Simulation summary

[r2SCAN+rVV10] Fe4N(100) [Pm-3m]/SrTiO3(100) [Pm-3m] junction (remark: this method failed a lab check: work of separation): work of separation (WoS) = 3.23 J/m^2
[r2SCAN+rVV10] CdTe(110) [F-43m]/NaScO2(10-14) [R-3m] junction: work of separation (WoS) = 0.376 J/m^2, shortest nearest-neighbour distance across the interface = 2.26 Å, interface dipole (ID) = 0.900 eV
[r2SCAN+rVV10] Fm-3m YN(100) on Pmc21 ScAlN2(010) [wurtzite (10-10)]: work of separation (WoS) = 1.28 J/m^2, shortest nearest-neighbour distance across the interface = 2.31 Å, interface dipole (ID) = 0.209 eV
[r2SCAN+rVV10] SrNbO3(101) [Pnma]/InBi(001) [P4/nmm] junction, coincidence cell 2: work of separation (WoS) = 1.05 J/m^2, shortest nearest-neighbour distance across the interface = 3.14 Å, work function difference (SrNbO3 minus InBi) = -1.90 eV
[r2SCAN+rVV10] MgS(100) [Fm-3m]/Y2O3(110) [Ia-3] junction: work of separation (WoS) = 0.771 J/m^2, shortest nearest-neighbour distance across the interface = 2.01 Å, interface dipole (ID) = 1.34 eV
[r2SCAN+rVV10] P63/mmc Co(0001) on F-43m AlSb(111)B, fit 2 (remark: this method failed a lab check: work of separation): work of separation (WoS) = 2.43 J/m^2
[r2SCAN+rVV10] Ta(110)–TiO2(101) (rutile structure) interface (remark: this method failed a lab check: a work of adhesion's change between two substrates): interfacial cleavage energy = 2.94 J/m^2, adhesion work (no more than twice the surface energy of the metal) = 2.94 J/m^2, contact angle θ = 88.5 degrees
[r2SCAN+rVV10] Hf(10-11) [P63/mmc]/SnO2(101) [P42/mnm] junction (remark: this method failed a lab check: work of separation): work of separation (WoS) = 5.80 J/m^2
[r2SCAN+rVV10] Os(10-10) [P63/mmc]/Fe3Si(100) [Fm-3m] junction: work of separation (WoS) = 5.78 J/m^2, shortest nearest-neighbour distance across the interface = 2.46 Å, work function difference (Os minus Fe3Si) = 0.927 eV
[r2SCAN+rVV10] YGe3(010) [Cmcm]/BN(100) [F-43m] junction (remark: this method failed a lab check: work of separation): work of separation (WoS) = 2.85 J/m^2
[r2SCAN+rVV10] PtSe2(0001) [P-3m1]/GaN(10-10) [P63mc] junction, coincidence cell 3 (remark: this method failed a lab check: work of separation): work of separation (WoS) = 0.523 J/m^2
[r2SCAN+rVV10] Fm-3m LiI(100) on F-43m ZrCoBi(110): work of separation (WoS) = 0.765 J/m^2, shortest nearest-neighbour distance across the interface = 2.59 Å, interface dipole (ID) = -1.37 eV
[r2SCAN+rVV10] P63/mmc WS2(0001) on I-42d CuInSe2(110): work of separation (WoS) = 0.237 J/m^2, shortest nearest-neighbour distance across the interface = 3.28 Å, interface dipole (ID) = -0.0426 eV
[r2SCAN+rVV10] Co2MnGe(110) [Fm-3m]/SrTiO3(110) [Pm-3m] junction (remark: this method failed a lab check: work of separation): work of separation (WoS) = 1.34 J/m^2
[r2SCAN+rVV10] Fm-3m SrF2(111) on I-42d AgAlSe2(101), fit 2: work of separation (WoS) = 0.720 J/m^2, shortest nearest-neighbour distance across the interface = 1.74 Å, interface dipole (ID) = -1.20 eV
[r2SCAN+rVV10] MgI2(0001) [P-3m1]/Te(10-10) [P3121] junction: work of separation (WoS) = 0.201 J/m^2, shortest nearest-neighbour distance across the interface = 3.78 Å, interface dipole (ID) = -0.135 eV
[r2SCAN+rVV10] Sc2C(0001) [P-3m1]/AuSn(0001) [P63/mmc] junction: work of separation (WoS) = 2.64 J/m^2, shortest nearest-neighbour distance across the interface = 2.67 Å, work function difference (Sc2C minus AuSn) = 0.193 eV
[r2SCAN+rVV10] Hf(0001) [P63/mmc]/SrTiO3(100) [Pm-3m] junction (remark: this method failed a lab check: work of separation): work of separation (WoS) = 3.11 J/m^2
[r2SCAN+rVV10] Fm-3m NaBr(100) on P4/nmm BaZrN2(001): work of separation (WoS) = 0.650 J/m^2, shortest nearest-neighbour distance across the interface = 2.81 Å, interface dipole (ID) = 1.81 eV
[r2SCAN+rVV10] Fm-3m CaF2(110) on Pmc21 AlInN2(100) [wurtzite (11-20)]: work of separation (WoS) = 1.21 J/m^2, shortest nearest-neighbour distance across the interface = 1.75 Å, interface dipole (ID) = -2.35 eV
[r2SCAN+rVV10] R-3m PtCoO2(0001) on I4/mcm Ta5Ge3(101): work of separation (WoS) = 6.50 J/m^2, shortest nearest-neighbour distance across the interface = 2.48 Å, work function difference (PtCoO2 minus Ta5Ge3) = 1.08 eV
[r2SCAN+rVV10] GaP(110) [F-43m]/GdTaO4(010) [P2/c] junction, coincidence cell 2: work of separation (WoS) = 0.561 J/m^2, shortest nearest-neighbour distance across the interface = 2.05 Å, interface dipole (ID) = 0.827 eV
[r2SCAN+rVV10] NaBr(100) [Fm-3m]/KHoS2(10-14) [R-3m] junction: work of separation (WoS) = 0.647 J/m^2, shortest nearest-neighbour distance across the interface = 2.79 Å, interface dipole (ID) = 0.00508 eV
[r2SCAN+rVV10] Au(111) [Fm-3m]/Sb(0001) [R-3m] junction: work of separation (WoS) = 1.12 J/m^2, shortest nearest-neighbour distance across the interface = 2.67 Å, work function difference (Au minus Sb) = 1.04 eV